Calculated properties

Within transition-state theory on r2SCAN+rVV10, the reaction [C2H3O2]* + Mo(cht)(CO)3 → [C2H3O2]Mo(cht)(CO)2* + CO (Mo(cht)(CO)3 = tricarbonyl(cycloheptatriene)molybdenum) at a full inhibitor layer of acetic acid (bound by AcOH + OH* → C2H3O2* + H2O; 3.4 per nm²) on amorphous SiO2 with 4.1 OH per nm² (1.45 nm² cell, gas at 10 Pa) (remark: not checked against measurements; an unconfirmed saddle; one patch of a glass that a learned potential made; the slab has a lower form; with estimated vibrations) is found to have an E_a(from adsorbed state, 250 °C) in the Arrhenius rate law of 1.53 eV, a log10(A / s⁻¹) for the reaction from the adsorbed state at 250 °C of 13.2, a decadic logarithm of the rate coefficient in s⁻¹ for reaction out of the adsorbed state at 250 °C of -1.5, a log10(k_rev/s⁻¹) at 250 °C of 8.6 and a log10 of the fraction of impinging molecules that react at 250 °C of -13.3.